Simulation summary

Crystal  Space group  Theory  Computed band gap [eV]
SrYCuTe3  Cmcm, orthorhombic  HSE06  1.22
ZnNi2IrO6  R3, rhombohedral  HSE06  0.82
CsCl-type plutonium monotelluride  -  HSE06  0.00
SrRhCuH6  P312, trigonal  r2SCAN  0.33